Calculated properties

1. gaseous Mn(NH2)(CO)3⁻, doublet, anion of: amidotricarbonylmanganese: ωB97X-D3(BJ) largest C-Mn-N angle 140 degrees